Computed values

formula	space group	system	functional	remark	result
Y$_{6}$InTe$_{5}$	C2/m	-	MS-PBEl	-	D(E) averaged from about 0.4 eV below to about 0.4 eV above E$_{F}$ 0.414 states/eV per atom
CoCu$_{2}$Al$_{4}$(010) surface	Cm	film thickness 4.1 Å	r2SCAN	-	D(E) averaged from about 0.2 eV below to about 0.2 eV above E$_{F}$ 0.365 states/eV per atom; maximum local spin moment 1.639 Bohr magnetons
Pt2Cu5Ge	Pbam	(100) surface, 13.1 Å film	HSEsol	-	D(E) averaged from about 0.2 eV below to about 0.2 eV above E$_{F}$ 0.256 states/eV per atom
Cr3Si-type Mo$_{3}$Pt	-	cobalt atom occupying a platinum lattice site (Co$_{Pt}$), on 1 of 8 sublattice sites	r2SCAN	-	D(E) averaged from about 0.4 eV below to about 0.4 eV above E$_{F}$ 0.962 states/eV per atom; spin polarisation near the Fermi level -6.73 %; total spin magnetic moment of the cell 2.858 Bohr magnetons; maximum local spin moment 1.864 Bohr magnetons
Co2FeSi	Fm-3m	Rh substituting for Co, 1 in 16	OFR2	doubtful: it includes the strain energy of another functional's geometry	ΔE$_{sub}$ 0.22 eV
RbMnP	P4/nmm	neutral vacancy on the phosphorus sublattice (V$_{P}$), calculated in a cell of 24 atoms	PBEsol+DMFT	-	maximum dynamically screened moment of a d shell in the paramagnetic state 2.887 Bohr magnetons; instantaneous d-shell moment (maximum over sites) 3.188 Bohr magnetons
Y$_{2}$NiAs$_{2}$	P6$_{3}$/mmc	-	HSE06	doubtful: it includes the strain energy of another functional's geometry	formation energy -1.47 eV per atom
IrZnGa$_{4}$	I4/mcm	neutral gallium-on-iridium antisite (Ga$_{Ir}$), 24-atom supercell, referenced to the pure elements	r2SCAN+SOC	-	formation enthalpy 1.75 eV
La$_{6}$SiP$_{2}$Se$_{3}$	C2/m	-	r2SCAN	-	cell length a 18.93 angstrom; unit-cell parameter b 4.323 angstrom; cell parameter along the c axis 8.692 angstrom
CrAl3	I4/mmm	W substituting for Cr, 1 in 8	PBEsol	-	ΔE$_{sub}$ 0.04 eV
Ga2AsSb	Pmn21	Zn substituting for Ga (site 3 of 4), 1 in 16	r2SCAN	-	ΔE$_{sub}$ 0.53 eV
K$_{2}$MnCl$_{4}$Br$_{2}$	I4/mmm	indium atom occupying a manganese lattice site (In$_{Mn}$), on 1 of 4 sublattice sites	HSE06	-	calculated maximum bandgap in the neighbourhood of the Fermi energy 1.388 eV; calculated gap between the highest occupied and lowest unoccupied levels 0.000 eV; total spin magnetic moment of the cell 8 Bohr magnetons; maximum local spin moment 3.329 Bohr magnetons